{"formula": "the reaction SiH3CH3* → CH3* + SiH3* on Co/Si-terminated CoSi(100) precovered with 8.5 Cl per nm²", "case": "1.17 nm² cell", "xc": "rev-vdW-DF2", "remark": "the saddle has no imaginary mode on a rigid slab; the layer rearranges into a higher form than its reference, and a lower one may exist", "carbon-silicon distance in the activated complex (bond being broken) [angstrom]": 2.35, "net QTAIM charge on the adsorbate in the transition state [e]": 0.07, "zero-point energy contribution to the forward activation barrier [eV]": 0.00}
{"formula": "hexagonal MoP (molybdenum phosphide)", "sg": "P-6m2, No. 187", "case": "WC-type phase, under pure shear stress on (0001) along [2-1-10]", "xc": "DFT (PBEsol)", "remark": "past the first instability in r2SCAN", "Cauchy shear stress at 24.5% shear strain [GPa]": 28.8, "Cauchy shear stress at 28% shear strain [GPa]": 29.1, "Cauchy shear stress at 31.5% shear strain [GPa]": 28.2}
{"formula": "HfZrO4 (hafnium zirconium oxide)", "sg": "Pc, No. 7", "case": "Y_Zr–Ga_Hf pair, polar orthorhombic phase, Hf and Zr in alternate (001) planes, charge -1, spin 1/2, about C1 symmetry, nucleus: Y with 8 O at 2.13 to 3.05 Å, part of the defect, 2.42 Å from the atom with the most spin", "xc": "PBEsol on HSE06 geometries", "remark": "this charge is never the stable one; the isotropic part lacks core polarization", "isotropic part of the ⁸⁹Y hyperfine tensor [MHz]": 0.79, "axial component b of the ⁸⁹Y hyperfine tensor (where A∥ = a + 2b) [MHz]": -0.51}
{"formula": "intermediate complex in the gas-phase insertion reaction of MoI4 with SiF2 forming Mo(SiF2I)I3", "case": "triplet, with both the old and the new bonds, off the path", "xc": "ωB97X-D3(BJ)", "Mo-I bond length (bond that breaks during the reaction) [angstrom]": 2.73, "Mayer bond order of the reaction's scissile Mo–I bond": 0.79, "Mo-Si bond distance (bond that forms during the reaction) [angstrom]": 2.35, "Mayer bond order of the new Mo–Si bond made by the reaction": 0.97, "Si-I bond distance (bond that forms during the reaction) [angstrom]": 2.55, "Mayer bond order of the new Si–I bond made by the reaction": 0.72}
{"formula": "alpha-quartz GeO2", "sg": "P3121, No. 152", "case": "Be_Ge center", "xc": "r2SCAN with HSE06 band edges + a polaron self-interaction correction", "remark": "such peaks were too low in GaN", "peak photon energy emitted if electron capture by the -1 charge state is radiative [eV]": 0.78}
{"formula": "hydroxylated m-HfO2(-111) surface, 2.3 terminal OH groups and 2.3 bridging OH groups per nm²", "case": "ordered monolayer of the silanetriol C18H40O3Si (O-H* + R-Si(OH)3 → O-Si(OH)2R* + H2O, R = octadecyl), molecules packed at 2.29 per nm², 1 to a cell", "xc": "BEEF-vdW on rev-vdW-DF2 geometries", "remark": "this kind of calculation missed its lab check; such changes were mostly too negative; the silanes aren't cross-linked; protons moved, so the layer isn't quite the equation's product; includes a rearrangement of the surface", "WF shift vs. uncoated substrate (flat-band vacuum-level step) [eV]": -1.28}
{"formula": "AlH3I* → AlH3* + I* on Al/Cu-terminated η2-CuAl(001) (axes b < c < a)", "xc": "harmonic transition-state theory on r2SCAN+rVV10//rev-vdW-DF2", "remark": "the same calculation in rev-vdW-DF2 missed its lab check on barriers", "base-10 logarithm of the forward reaction rate constant in s⁻¹ at 200 °C": 8.5, "base-10 logarithm of the forward reaction rate constant in s⁻¹ at 300 °C": 9.1, "base-10 logarithm of the forward reaction rate constant in s⁻¹ at 400 °C": 9.6, "log10(k_rev/s⁻¹) at 300 °C, per site at unit coverages": 9.4}
{"formula": "3-atom iron cluster supported on β-Si3N4(10-10) bearing 4.5 NH2 and 4.5 NH per square nanometre", "case": "lowest total energy among the structures sampled, no cluster-surface reaction", "xc": "r2SCAN+rVV10", "remark": "this method missed its lab check; may include a change of the surface itself; rests on an intact structure that is metastable against reacting with the surface", "E_b/n relative to isolated adatoms (positive = attractive) [eV]": 0.98, "excess energy per atom relative to the bulk metal [eV]": 2.64, "per-atom atomisation energy of the adsorbed cluster into gas-phase atoms, leaving the clean slab [eV]": 2.25}
{"formula": "Cl atom transfer from adsorbed Al(CH2CHCH2)Cl2 to the Al-terminated NiAl(100) surface, leaving Al(CH2CHCH2)Cl*", "xc": "harmonic transition-state theory on rev-vdW-DF2", "remark": "this method missed its lab check on barriers", "base-10 logarithm of the forward reaction rate constant in s⁻¹ at 200 °C": 12.1, "base-10 logarithm of the forward reaction rate constant in s⁻¹ at 300 °C": 12.3, "base-10 logarithm of the forward reaction rate constant in s⁻¹ at 400 °C": 12.3, "log10(k_rev/s⁻¹) at 300 °C, per site at unit coverages": 10.3, "reactive sticking coefficient at 300 °C (log10)": 0.0}
{"formula": "P_Si–H complex near the interface of HfO2/SiO2 on Si0.75Ge0.25(001) strained to Si", "case": "distance into Si0.75Ge0.25 from interface 1: 2.1 Å (upper (001) face of Si0.75Ge0.25, SiO2 overlayer)", "xc": "hybrid DFT (HSE06)", "remark": "one site in one model; includes a wider rearrangement of the stack; not checked against measurements", "energy released on binding a free H atom, with the defect in charge state 0 both before and after [eV]": 3.00, "energy released on binding a free H atom when E_F lies at the top of the Si0.75Ge0.25 valence band [eV]": 2.47, "H binding energy relative to the gas-phase atom (positive when bound, E_F midway between the VBM and CBM of Si0.75Ge0.25) [eV]": 2.92, "binding energy relative to an isolated H atom with the Fermi level at the conduction band minimum of Si0.75Ge0.25 (positive = bound) [eV]": 3.00}
{"formula": "amorphous indium gallium zinc oxide with an atomic ratio of In:Ga:Zn = 2:1:2", "case": "12 O atoms (those within 4 Å of the defect) at an O vacancy (charge 0; the missing O was bonded to 2 In and 1 Zn; nearest metals In at 1.9 Å, Zn at 2.3 Å, Zn at 2.6 Å, In at 2.7 Å and Zn at 3.2 Å)", "xc": "DFT (r2SCAN)", "remark": "not checked against measurements; a learned potential made the glass; it may ionize in a larger cell", "mean initial-state chemical shift in O 1s binding energy with respect to the same sites in the defect-free host [eV]": -0.15}
{"formula": "β-PbF2(111)", "case": "ligand transfer F* + HCl → Cl* + HF, which hands Cl to a top Pb atom (originally bonded to 7 F), 1.35 nm² cell", "xc": "RPBE//r2SCAN+rVV10", "remark": "r2SCAN+rVV10 missed its lab check on barriers; a higher saddle may lie on the way; may include a rearrangement of the surface; no saddle was found; other bonds change too", "barrier height measured from the initial state of the reaction path [eV]": 0.41}
{"formula": "CH3C(CH2)CH3–H bond-breaking step CH3CH(CH2)CH3* → CH3C(CH2)CH3* + H* on Al-terminated D023-ZrAl3(110)", "xc": "harmonic transition-state theory on RPBE//rev-vdW-DF2", "base-10 logarithm of the forward reaction rate constant in s⁻¹ at 200 °C": 1.6, "base-10 logarithm of the forward reaction rate constant in s⁻¹ at 300 °C": 3.5, "base-10 logarithm of the forward reaction rate constant in s⁻¹ at 400 °C": 4.9, "log10(k_rev/s⁻¹) at 300 °C, per site at unit coverages": 6.2}
{"formula": "fifth intermediate in the aqueous cleavage of the Si-N bond of Si(NHSiH3)(NH2)2-NHSiH3 (a cluster model of silicon nitride) by HF2⁻ with NH4⁺", "case": "3 further explicit waters, etchant at 1 mol/L, its parts already together, associative path; at this point: adduct", "xc": "B3LYP-D4/C-PCM", "length of the Si–N bond to the leaving group [angstrom]": 1.991}
{"formula": "amorphous Ga-Zn oxide (Ga:Zn = 5:1)", "case": "O atom (neighbours Ga at 1.81 Å (which has 4 O), Ga at 1.87 Å (3 O), Ga at 2.12 Å (5 O); 3.41 Å from the defect) at an O vacancy holding one H (charge 0; as H on metal; the missing O was bonded to 2 Ga and 2 Zn; nearest metals Zn at 1.8 Å, Ga at 1.9 Å, Ga at 2.0 Å, Zn at 2.2 Å and Ga at 3.3 Å)", "xc": "LAK on r2SCAN geometries", "remark": "a learned potential made the glass; it may ionize in a larger cell; this form is never the stable one in HSE06", "site-projected s spin magnetisation (PAW sphere) [electrons]": 0.010, "p-electron spin moment of the atom within its PAW sphere [electrons]": 0.041}
{"formula": "bare Ir(111)", "case": "ordered monolayer of the thiol C10H5F17S (R-SH → RS* + ½ H2, R = 1H,1H,2H,2H-perfluorodecyl), 2.62 molecules per nm², 1 per cell", "xc": "optB88-vdW on rev-vdW-DF2 geometries", "remark": "not checked against measurements; a thicker slab probably binds a little more strongly", "ΔE_rxn per molecule (vs uncoated surface + gas, negative if favourable) [eV]": -2.83}
{"formula": "ZrO2:Al (12.5 cat%) in the monoclinic P21/c phase with compensating V_O on 3.12% of sites", "case": "in-plane lattice fixed to the polar phase's (001) plane at +2% biaxial strain, most stable orientation of this phase, one Zr28Al4O62 special quasirandom structure", "xc": "DFT (PBEsol)", "remark": "not checked against measurements", "average clamped static dielectric constant": 20.6, "low-frequency clamped dielectric constant normal to the film, long and twofold axes in-plane": 22.4, "average high-frequency dielectric constant ε_∞": 5.04, "smallest principal component of the clamped static dielectric tensor": 17.6, "intermediate principal static κ at fixed strain": 20.4, "largest principal static dielectric constant at fixed strain": 23.6}
{"formula": "substitutional I at the Ni site 5.0 Å below the Ni/Si-terminated NiSi(010) surface", "case": "c > a > b cell setting", "xc": "r2SCAN+rVV10 on rescaled rev-vdW-DF2 geometries", "remark": "the same calculation in rev-vdW-DF2 missed its lab check on pure metals; metastable, as a structure with a displaced host atom lies lower", "substitution energy with I referenced to HI(g) − ½ H2(g) and Ni to ferromagnetic bulk Ni [eV]": 6.77}
{"formula": "amorphous In-Zn oxide (In:Zn = 2:1)", "case": "O atom (bonded to 2 In and 1 Zn; to 3 In and 1 Zn without the defect; 1.93 Å from the defect) at an O vacancy (charge +2; the missing O was bonded to 4 In and 1 Zn; nearest metals In at 2.3 Å, In at 2.3 Å, Zn at 2.4 Å, In at 2.4 Å and In at 2.5 Å)", "xc": "LAK on r2SCAN geometries", "remark": "such values missed their lab check; a learned potential made the glass", "NQCC C_Q for ¹⁷O [MHz]": 4.26}
{"formula": "beta-Ga2O3", "sg": "C2/m, No. 12", "case": "Zn_Ga–N_O pair, charge +2, spin 1, on the Ga site with 4 O at a mean 1.84 Å and the O site with 3 Ga at a mean 1.91 Å, about C1 symmetry, nucleus: Ga with 5 O at 1.89 to 2.04 Å, 2.44 Å from the atom with the most spin", "xc": "DD-PBE0 on HSE06 geometries", "remark": "the ground state is unsure", "nuclear quadrupole coupling constant (NQCC) of gallium-69 [MHz]": 24.3, "integrated spin magnetization in the atom's Voronoi volume [electrons]": 0.018}
{"formula": "bare cubic TaN(100), distorted", "case": "F atom (bonded to W, and to Ta of the surface; F-W 2.02 Å, F-surface Ta 2.33 Å) of intact adsorbed WF6, coverage 0.65 per nm²", "xc": "RPBE ΔSCF on r2SCAN+rVV10 geometries", "remark": "its lab check passed, but had no case like this; the thin slab distorts; the surface is metastable, as it has a lower form; a lower magnetic state wasn't used; the slab is probably too thin, so it may be 0.4 eV off; a bond of the surface opens", "E_B(F 1s) (E_F = 0, calibrated to one experimental line) [eV]": 684.32}
{"formula": "vapor-phase conversion of Cu(acac)2 and Al(C2H5)3 into Cu(C2H5)(acac) and Al(C2H5)2(acac) via exchange of ligands", "case": "acac: acetylacetonate", "xc": "transition-state theory with Eckart tunneling on ωB97M-V//ωB97X-D3(BJ)", "remark": "not checked against measurements; a far lower saddle may exist; overstated, as the saddle lies below the reactants", "log10 of the high-pressure-limit rate constant (cm³ molecule⁻¹ s⁻¹) at 100 °C": -14.6, "log10 of the high-pressure-limit rate constant (cm³ molecule⁻¹ s⁻¹) at 200 °C": -15.0, "log10 of the high-pressure-limit rate constant (cm³ molecule⁻¹ s⁻¹) at 300 °C": -15.3, "log10 of the high-pressure-limit rate constant (cm³ molecule⁻¹ s⁻¹) at 400 °C": -15.4}
{"formula": "CHCCHCHO(ads) → CHCCHCO(ads) + H(ads) on the Rh(100) surface", "xc": "RPBE//rev-vdW-DF2", "forward activation barrier from the adsorbed reactant [eV]": 0.39}
{"formula": "amorphous Al2O3 on bixbyite In2O3(001)", "case": "O atom (bonded to 3 Al at 1.78 to 2.06 Å; 2.2 Å from the defect's centre; 5.4 Å into the amorphous Al2O3 from the other interface) at interstitial H (charge +1; 4.2 Å into the amorphous Al2O3 from the interface) in a stack", "xc": "r2SCAN ΔSCF on HSE06 geometries", "remark": "atoms' shifts narrowly missed their lab check; one small model of the interface; includes a wider rearrangement of the stack", "change in the same atom's O 1s binding energy on introducing the defect [eV]": 0.78}
{"formula": "InGaZnO4", "sg": "P2/m", "case": "Hf on In's site next to Zn on Ga's site, Ga and Zn ordered in rows, charge +1, spin 1/2, on the In site with 6 O at a mean 2.19 Å, about Cs symmetry, nucleus: O with 1 Ga at 1.94 Å and 2 Zn at 2.05 Å, with the most spin", "xc": "hybrid DFT (HSE06)", "atomic p spin population ρ_p (PAW sphere) [electrons]": 0.671}
{"formula": "wurtzite GaN", "case": "V_N–Sc_Ga pair, charge +2, spin 1/2, about Cs symmetry, nucleus: Sc with 3 N at 2.02 to 2.05 Å, part of the defect and with the most spin", "xc": "hybrid DFT (HSE06)", "remark": "transition-metal guests' couplings missed their lab check", "⁴⁵Sc hyperfine tensor eigenvalue closest to zero [MHz]": 149, "principal ⁴⁵Sc hyperfine coupling constant (second largest in magnitude) [MHz]": 149, "principal ⁴⁵Sc hyperfine coupling constant (largest in magnitude) [MHz]": 207, "⁴⁵Sc contact hyperfine coupling due to core spin polarization [MHz]": -8.95}
{"formula": "amorphous Ga-Zn oxide (Ga:Zn = 2:1)", "case": "O atom (bonded to 2 Ga and 1 Zn; to 2 Ga without the defect; 2.78 Å from the defect) at an O vacancy holding two H (charge 0; as two H on metals; the missing O was bonded to 2 Ga and 1 Zn; nearest metals Ga at 2.0 Å, Zn at 2.0 Å, Ga at 2.3 Å, Ga at 3.2 Å and Ga at 3.2 Å)", "xc": "DFT (r2SCAN)", "remark": "such values missed their lab check; a learned potential made the glass", "NQCC C_Q for ¹⁷O [MHz]": 5.45, "electric field gradient asymmetry parameter": 0.69}
{"formula": "an O vacancy with added F near the interface of Al-doped HfO2/SiO2 on Si(001)", "case": "0.5 Å into the amorphous SiO2 from interface 2, the first interface of SiO2 with HfO2", "xc": "DFT (r2SCAN)", "remark": "one site in one model; the passivant doesn't stay bonded at the defect; includes a wider rearrangement of the stack; the same calculation in HSE06 missed its lab check", "thermodynamic charge-state transition energy (+1/-1) from the top of the silicon valence band [eV]": 0.26}
{"formula": "the reaction SiH2I2* → SiHI2* + H* on Si-terminated MnP-type RhSi(011) (axes b < a < c) precovered with 4.4 PF3 per nm²", "case": "1.58 nm² cell", "xc": "rev-vdW-DF2", "silicon-hydrogen distance in the activated complex (bond being broken) [angstrom]": 1.65, "magnitude of the TS imaginary frequency with the slab atoms held fixed [cm^-1]": 70, "net QTAIM charge on the adsorbate in the transition state [e]": 0.11, "zero-point energy contribution to the forward activation barrier [eV]": -0.04}
{"formula": "hydroxylated anatase TiO2(001) surface (4.7 terminal OH/nm²)", "case": "C atom (bonded to H and 2 C; one of 5 alike) of intact adsorbed aniline, adsorption density 0.78 nm⁻²", "xc": "HSE06 ΔSCF on r2SCAN+rVV10 geometries", "remark": "not checked against measurements; the real surface's full reconstruction is left out", "C 1s XPS chemical shift vs. C bonded to H and 2 C in gaseous aniline, mean of 5 such atoms [eV]": 0.02}
{"formula": "cubic diamond (C)", "case": "S_C center, charge -1, spin 1/2, about C2v symmetry, nucleus: S with 4 C at 1.71 to 1.80 Å, part of the defect and with the most spin", "xc": "PBEsol on HSE06 geometries", "remark": "probably depends on the cell's size; the isotropic part lacks core polarization", "isotropic ³³S hyperfine constant [MHz]": 14.0, "³³S anisotropic hf interaction constant b (A_parallel = a_iso + 2b) [MHz]": 19.6}
{"formula": "(110) surface of silicon with one F atop every top-layer Si atom", "case": "etch step (*Si)SiF3 + Cl(g) → *Si• + SiClF3(g) (Cl• breaking the last Si-Si back bond; once the site has reacted with 2 F2), 1.25 nm² surface cell", "xc": "rev-vdW-DF2//r2SCAN+rVV10", "remark": "r2SCAN+rVV10 missed its lab check on barriers; a barrierless path may exist; semilocal DFT tends to lower or remove radicals' barriers; without the halogen atom's spin-orbit coupling", "E_TS relative to the separated reactants [eV]": -0.08}